ordered Ga0.5Al0.5N in P3m1 by r2SCAN => directionally averaged linear thermal expansion coefficient αL at 100 K 0.4 10⁻⁶/K, directionally averaged linear thermal expansion coefficient αL at 200 K 1.9 10⁻⁶/K, directionally averaged linear thermal expansion coefficient αL at 300 K 3.4 10⁻⁶/K, directionally averaged linear thermal expansion coefficient αL at 400 K 4.3 10⁻⁶/K, directionally averaged linear thermal expansion coefficient αL at 500 K 4.8 10⁻⁶/K, directionally averaged linear thermal expansion coefficient αL at 700 K 5.4 10⁻⁶/K
PON (phosphorus oxynitride) in Cc, electrons by r2SCAN+SOC => Seebeck coefficient at 600 K and a carrier concentration of 1e+18 cm⁻³ -602 uV/K, Seebeck coefficient at 600 K and a carrier concentration of 1e+19 cm⁻³ -405 uV/K, Seebeck coefficient at 600 K and a carrier concentration of 1e+20 cm⁻³ -216 uV/K, Seebeck coefficient at 600 K and a carrier concentration of 1e+21 cm⁻³ -82 uV/K